At the r²SCAN ΔSCF on r²SCAN+rVV10 geometries level, a surface O atom (bonded to Ir, and to Nb of the adsorbate; 0.7 Å above the adsorbate-free surface's top heavy atom) beside intact adsorbed NbCl5 on Ir(111)-(2×2) with 0.25 ML of O in fcc sites (adsorbed at a surface density of 0.98 × 10¹⁴ per cm²) (remark: its lab check passed, but had no case like this; partly dissociated, with a bond stretched by over 18%; at best metastable, as a reacted form is lower; a bond of the surface opens) shows a binding energy of the O 1s photoemission line (zero at the Fermi level, calibrated using one measured line) of 529.88 eV.
At the PBE0-D3(BJ)/SMD//B3LYP-D4 level, the aqueous cleavage of the Ge-Ge bond of Ge(GeH3)(OH)2-GeH3 (a cluster model of germanium) by F⁻ (4 further explicit waters, etchant at 1 mol/L, associative path) (remark: this method missed its lab check) shows a Gibbs free energy of association of the separated reactants into the reactant complex at 25 °C of 17.7 kJ mol⁻¹, a G_rel of the 1st TS (forming Ge–F bond, 25 °C, zero at separated reactants) of 45.5 kJ mol⁻¹, a free energy of intermediate 1 (adduct) at 25 °C with respect to the separated reactants of 38.8 kJ mol⁻¹, a Gibbs free energy of TS2 (Ge–Ge bond cleavage) relative to the separated reactants at 25 °C of 104.1 kJ mol⁻¹, a ΔG of the second intermediate vs. separated reactants (bond broken, new group bound to the center, 25 °C) of 95.1 kJ mol⁻¹ and a ΔG(TS3, H transfer) vs. separated reactants at 25 °C of 106.8 kJ mol⁻¹.
According to ωB97M-V/SMD//B3LYP-D4, the acid-assisted hydrolytic rupture of the Si–F bond in Si(SiH3)3–F (a cluster mimicking halogen-etched silicon) by the H3O⁺ ion in aqueous media (reactants plus 2 explicit H2O, etchant conc. 1 M, direct non-adduct route) (remark: this method missed its lab check; probably too high, as the hydronium must stay beside the bond) has a gas-phase electronic energy component of the Gibbs free energy of activation at 25 °C of -1.5 kJ mol⁻¹, a continuum solvation component of the Gibbs free energy barrier at 25 °C of 27.9 kJ mol⁻¹, a ZPE correction to the activation free energy at 25 °C of 1.3 kJ mol⁻¹, a finite-temperature enthalpy correction to the Gibbs free energy barrier (without ZPVE) at 25 °C of 0.6 kJ mol⁻¹ and a −TΔS contribution to ΔG‡ at 25 °C of 48.1 kJ mol⁻¹.
At the harmonic transition-state theory on RPBE//rev-vdW-DF2 level, the reaction Ir(Me-amd)(CO)* → Ir(Me-amd)* + CO* on Si-terminated IrSi(011) (axes b < a < c) precovered with 15.3 Si per nm² (1.57 nm² cell, Me-amd: N,N'-dimethylacetamidinate) (remark: the surface itself rearranges; the layer is metastable) shows a lg(k_fwd/s⁻¹) at 200 °C of 0.4, a lg(k_fwd/s⁻¹) at 300 °C of 2.7 and a lg(k_fwd/s⁻¹) at 400 °C of 4.4.
According to r²SCAN + one-dimensional multiphonon theory with HSE06 coupling, the (Be_C–v_C) defect complex in cubic diamond (C) (N↑ − N↓ equivalent to 1 μB at q = +1 and 0 μB at q = 0) (remark: one charge would lose its carrier to a band; such values missed their lab check badly, and real capture can be far faster) has a direct nonradiative multiphonon hole capture cross section at room temperature, initial charge state 0 of 2.5e-22 cm².
At the r2SCAN meta-GGA level, Ir_B in zinc-blende BP shows a nearest-neighbor Ir-P distance (charge state 0) of 2.14 Å, a magnitude of the Ir displacement from its lattice site for defect charge 0 of 0.26 Å, a nearest-neighbor Ir-P distance (charge state -1) of 2.16 Å and a magnitude of the Ir displacement from its lattice site for defect charge -1 of 0.27 Å.
At the rev-vdW-DF2 level, HI on hydrogen-covered, Al-terminated θ-CuAl2(001) (H coverage 19.2 nm⁻²) (simulation cell of 1.46 nm² in the surface plane) (remark: this method missed its lab check on clean surfaces; the surface itself rearranges) shows an adsorption energy (negative values indicate binding) of -0.21 eV.
According to r²SCAN-D4/SMD//B3LYP-D4, the aqueous reaction SiF3(C≡CH) + H2O → C2H2 + SiF3(OH) (1 M in pure H2O, no dissociation, no explicit solvent waters) (remark: checked against only a few measurements) has a ΔrG(25 °C) of -72.8 kJ mol⁻¹.
At the r²SCAN-D4//ωB97X-D3(BJ) (ωB97X-V for some structures) level, the gas-phase oxidative addition Ru(PhEt) + HBr → RuH(PhEt)Br (PhEt: ethylbenzene) (remark: the same calculation in ωB97M-V missed its lab check on transition metals' reaction enthalpies) shows an enthalpy change of the reaction at 298 K of -280.6 kJ mol⁻¹.
At the transition-state theory on rev-vdW-DF2//r²SCAN+rVV10 level, the reaction SiCl4 → SiCl3* + Cl* (dissociative adsorption) on adsorbate-free Co(0001) (0.84 nm² slab cell) (remark: r2SCAN+rVV10 missed its lab check on barriers) shows a log10 of the gas-surface reaction rate in s⁻¹ per free site at a reactant gas pressure of 1 Torr and 100 °C of 0.6, a log10 of the gas-surface reaction rate in s⁻¹ per free site at a reactant gas pressure of 1 Torr and 200 °C of 0.9, a log10 of the gas-surface reaction rate in s⁻¹ per free site at a reactant gas pressure of 1 Torr and 300 °C of 1.1, a log10 of the gas-surface reaction rate in s⁻¹ per free site at a reactant gas pressure of 1 Torr and 400 °C of 1.3, a common logarithm of the rate constant in s⁻¹ for the adsorbed reactant to cross the barrier at 100 °C of 6.5 and a common logarithm of the rate constant in s⁻¹ for the adsorbed reactant to cross the barrier at 200 °C of 7.8.
At the PBEsol on HSE06 geometries level, the (Y_Zr–H_i) defect complex in ZrHfO4 [Pc] (polar orthorhombic phase, Hf and Zr in alternate (001) planes, charge +1, spin 1/2, about C1 symmetry, nucleus: Hf with 7 O at 2.05 to 2.22 Å, 2.15 Å from the atom with the most spin) (remark: a lower, rearranged state exists; the isotropic part lacks core polarization) shows an A_iso(¹⁷⁷Hf) of -16.5 MHz and a ¹⁷⁷Hf anisotropic hyperfine parameter b (A∥ = a + 2b) of 0.41 MHz.
At the r²SCAN+rVV10 level, the band of the symmetric C-H stretch of CH3 bonded to Si (2 modes per cell) at the reacting site after the step O-H* + O-SiMe2(NMe2)* → (O)2SiMe2* + HNMe2 (earlier: SiMe2(NMe2)2 binds at O-H and loses NMe2 as HNMe2) on hydroxylated α-Al2O3(0001) (15.3 bridging OH/nm²) (lateral cell size 1.4 nm²) (remark: the product may have lower forms) shows an average length of the bonds undergoing the stretching vibration of 1.095 Å and a Cartesian interatomic force constant along the bond of 29.7 eV/Å².
At the r²SCAN+rVV10 level, the reaction Nb-O + HBr → Nb-Br + H-O of one molecule with one Nb-O bond in Nb2O5 glass (lowest-lying among such bonds considered) (remark: this method missed its lab check on reaction energies; a learned potential made the glass; the search is unsure in glasses with a metal; the attacked bond doesn't fully break) shows an overall reaction energy from the free gas molecule and guest-free glass to the product (negative if downhill) of -1.13 eV.
According to r²SCAN on r²SCAN+rVV10 geometries, a surface Ti atom (bonded to 3 N, and to O and C of the adsorbate; 0.8 Å above the adsorbate-free surface's top heavy atom) beside intact adsorbed hexafluoroacetylacetone (enol) on (111) surface of TiN with a full NH overlayer where the next nitrogen layer would lie (adsorbed at a surface density of 1.08 × 10¹⁴ per cm²) (remark: an idealized termination; a bond of the surface opens) has a net Bader charge of the titanium atom in the ground state of 2.01 e and a q_Bader(Ti) with the core hole (hole charge included) of 1.69 e.
According to PBE0-D3(BJ) on r²SCAN+rVV10 geometries, the reaction Si-O + H2 → Si-H + H-O of one molecule with one Si-O bond in Si4O5N2 glass (one bond selected for low TS and product energies, r = 1.65 Å, CN(attacked Si) = 2 O + 2 N, CN(leaving O) = 2 Si, angle at the leaving atom 91°) (remark: not checked against measurements; a learned potential made the glass) has an energy of the molecular precursor state relative to the gas-phase molecule plus the empty glass of 0.47 eV.
According to r²SCAN+rVV10, a free-standing (100) film of 6 cation layers cut from cubic (fluorite, Fm-3m) CeO2 (with 1 × (O replaced by NH) on each face per 29 Å² cell) (remark: not checked against measurements; sensitive to the arrangement of H; the k-mesh can miss a band edge) has an E_vac − E_CBM(bulk) averaged over both faces of 4.67 eV.
At the GGA-PBEsol level, Bi diffusion along the coincidence interface of Rh(111) with O-terminated α-quartz SiO2(0001) (matched at 13:4 surface cells, rotated by 13.9°, SiO2 strained by -1.5% and -1.5%) (remark: the same calculation in r2SCAN missed its lab check; an idealized interface) shows a total activation energy for diffusion along [-101] of 2.84 eV and a total activation energy for diffusion along [1-21] of 2.84 eV.
According to r²SCAN+rVV10, the TiN/o-Hf0.5Zr0.5O2/TiN stack in short circuit ((001)-oriented Pca2_1 film, Ti-terminated (111) electrodes) (8 cation planes thick, ordered alloy, rock-salt TiN strained to fit the film, abrupt single-domain model, polarization counted from cubic fluorite, with Sc in place of all the outermost cations and 1/2 O removed for each outermost cation at its top interface, polarized toward the top interface) (remark: not checked against measurements; electrons in the film probably pin an interface's barrier; the film became distorted at an interface; the reference film became distorted at an interface) has a Δ(E_CBM − EF) at the top interface relative to the stoichiometric termination of -0.03 eV.
At the ωB97M-V//r²SCAN+rVV10 level, the reaction Ba* + 2 F* + HCl(g) → Ba vacancy + BaFCl(g) + HF(g) at a top Ba atom (originally bonded to 7 F) on BaF2 (111) surface (lateral cell area of 1.48 nm²) (remark: r2SCAN+rVV10 missed its lab check on which materials etch) shows a ΔE_overall per atom removed of 5.87 eV.
According to r²SCAN+rVV10 on rescaled r²SCAN geometries, one phosphorus atom captured by a single vacancy in Ta [Im-3m] (P coordinated by 14 Ta) (remark: not checked against measurements) has an interstitial P–vacancy binding energy without zero-point correction (positive = attractive) of 3.95 eV and an energy released when the vacancy captures an interstitial P atom (positive if exothermic, with r²SCAN zero-point correction) of 4.01 eV.
According to rev-vdW-DF2, Ni(iPr-amd)2 adsorbed on Al/Ni-terminated NiAl(110) precovered with 8.5 H per nm² (1.64 nm² cell, iPr-amd: N,N'-diisopropylacetamidinate) has a net QTAIM charge on the adsorbate of -0.98 e and a work-function difference between the surface with and without the adsorbate of -1.06 eV.
At the HSE06 hybrid DFT level, an N vacancy near the interface of Si3N4 on GaN(1-100) (0.5 Å into the GaN from interface 2, at a site bonded to 3 Ga + 1 Si) (remark: one site in one model; a metastable level; includes a wider rearrangement of the stack; involves a charge at which the stack's own anions bond to each other; not converged with the cell's size; this method missed its lab check) shows a Fermi level position above the GaN VBM where the stable charge state changes between +3 and +2 of 1.75 eV, a trap level (+3/+2) below EC of GaN of 1.46 eV, a +3/+2 CTL referenced to the VBM of amorphous Si3N4 of 0.74 eV and an EC − Et (+3/+2, a-Si3N4) of 3.71 eV.
According to r2SCAN meta-GGA, an O atom (bonded to 2 In and 2 Zn; 2.58 Å from the defect) at an O vacancy with one H 2.6 Å away (charge -1; as H on metal; the missing O was bonded to 1 In, 1 Ga and 2 Zn; the metals nearest to the vacant site are Ga at 1.6 Å, In at 1.7 Å, Zn at 2.2 Å, Zn at 2.3 Å and Zn at 3.6 Å) in a-In–Ga–Zn–O with cation ratio In:Ga:Zn = 2:1:1 (remark: not checked against measurements; a learned potential made the glass; metals trap two of the electrons, and in HSE06 such forms are almost never as stable as charge +1; without the cell's charged background, about 0.2 eV higher per unit of positive charge; with the core hole its sign may differ) has an O 1s binding energy shift in the initial-state approximation, relative to the O mean in the pristine film of -0.15 eV and a defect-induced initial-state shift in the O 1s binding energy of the same atom of -0.23 eV.
According to optB86b-vdW on r²SCAN geometries, Re diffusing by the vacancy mechanism in AlRh [Pm-3m] (occupying the Al lattice site, associated with a missing Al atom) (remark: the same calculation in r2SCAN missed its lab check) has a Q at fixed vacancy concentration of 3.16 eV.
At the HSE06 ΔSCF level, a Ga atom (bonded to 5 O at 1.88 to 2.02 Å; bonded to the added O; 0.3 Å into the amorphous InGaZn4O7 from the interface) at interstitial O (charge -2; 0.6 Å into the amorphous Al2O3 from the interface) in a stack of all-amorphous Al2O3-on-InGaZn4O7 stack (remark: atoms' shifts narrowly missed their lab check; one small model of the interface; includes a wider rearrangement of the stack) shows a Ga 2p core-level shift with respect to the mean binding energy in the interior of a-InGaZn4O7 without the defect of -0.74 eV.
At the rev-vdW-DF2 level, the band of the torsion of CH3 bonded to two Rh (one mode per cell) at the reacting site after the step AlMe3 → AlMe2* + Me* on adsorbate-free Rh(111) (lateral cell size 1.0 nm²) (remark: not checked against measurements; the product may have lower forms) shows an IR intensity per cell with the field normal to the surface of 0.0 km/mol.
At the PBE0-D3(BJ) on r²SCAN+rVV10 geometries level, the reaction Si-O + HCl → Si-Cl + H-O of one molecule with one Si-O bond in densified amorphous SiO2 (at one 1.65 Å bond picked for a low product, with the attacked Si bonded to 4 O, and the leaving O to 2 Si at an angle of 123° to the bond) (remark: barely checked against measurements; the glass is a bond-switching model; probably about 0.2 eV too low, to judge by coupled cluster on molecules) shows a barrier height ΔE‡ relative to the infinitely separated molecule and glass of 1.14 eV and an activation energy relative to the molecule's lowest-energy state next to the bond of 0.58 eV.
According to r2SCAN meta-GGA, an O atom (bonded to 2 In and 1 Ga; to 3 In and 1 Ga without the defect; 2.47 Å from the defect) at interstitial H (charge +1; as a hydroxyl; nearest metals In at 2.5 Å, In at 2.6 Å, In at 2.8 Å, Ga at 2.9 Å and In at 3.0 Å) in amorphous In-Ga oxide (In:Ga = 2:1) (remark: such values missed their lab check; a learned potential made the glass; includes a lasting rearrangement of the glass) has a ¹⁷O NMR quadrupolar coupling parameter C_Q of -3.05 MHz and an electric-field-gradient (EFG) asymmetry η of 0.61.
According to HSE06 on r²SCAN geometries, an In atom (bonded to 5 O at 2.08 to 2.33 Å) in amorphous In-Ga oxide (In:Ga = 1:2) (defect-free, quenched sample 7) (remark: such values missed their lab check, which had only other elements; a learned potential made the glass) has a C_Q(¹¹⁵In) of 329 MHz.
At the rev-vdW-DF2 level, isolated calcium adatom on an unsupported 2H-WS2 monolayer (remark: depends on the cell's size; not checked against measurements) shows a formation energy for charge state q = 0, with μ_Ca from face-centered cubic Ca of 0.75 eV.
At the LAK on r²SCAN geometries level, an O atom (neighbours Zn at 1.99 Å (which has 4 O), Zn at 2.02 Å (4 O), In at 2.11 Å (3 O), In at 2.19 Å (6 O); 3.36 Å from the defect) at an O vacancy holding one H (charge 0; as H on metal; the missing O was bonded to 2 In and 2 Zn; nearest metals In at 1.7 Å, In at 2.1 Å, Zn at 2.5 Å, Zn at 2.7 Å and Zn at 2.9 Å) in a-In–Ga–Zn–O with cation ratio In:Ga:Zn = 5:1:6 (remark: not checked against measurements; a learned potential made the glass; it may ionize in a larger cell; this form is never the stable one in HSE06) shows a Fermi contact coupling A_iso of ¹⁷O of -42.7 MHz, a principal ¹⁷O hyperfine coupling constant of smallest magnitude of -31.8 MHz, a principal value of A(¹⁷O) with the second-largest magnitude of -32.0 MHz and a largest-magnitude principal value of the ¹⁷O hyperfine tensor of -64.3 MHz.
According to rev-vdW-DF2, an adlayer of Cp on Al/Cu-terminated η2-CuAl(001) (axes b < c < a) (1.23 nm² cell) (remark: not checked against measurements) has a mean formation energy per adsorbate at 5.7 per nm², against CH4(g) and H2(g) of 5.95 eV.